DFT results

amorphous indium gallium zinc oxide with an atomic ratio of In:Ga:Zn = 5:1:3, O atom (bonded to 4 In; 2.73 Å from the defect) at interstitial H (charge -1; as a hydroxyl; nearest metals Zn at 2.4 Å, Ga at 2.5 Å, In at 2.6 Å, In at 2.7 Å and In at 2.8 Å) / r2SCAN (remark: such values missed their lab check; a learned potential made the glass; metals trap two of the electrons, and in HSE06 such forms are almost never as stable as charge +1) / ¹⁷O quadrupolar coupling constant C_Q -2.43 MHz / electric field gradient asymmetry parameter 0.65
Si occupying Co sites at the coincidence-lattice interface of B20-structured CoSi(001) against N-terminated TiN(111), substituting on the most open Co site, one antisite atom per 1.15 nm², matched at 6:15 surface cells, rotated by 0°, TiN strained by 1.5% and -2.4% / r2SCAN (remark: not checked against measurements; an idealized interface, with no sites tried inside the TiN; may not be fully relaxed; the host has moments that may be an artifact; the interface was relaxed in a higher electronic state) / solute segregation energy, referenced to a substitutional site in bulk CoSi (negative values favour segregation) -2.83 eV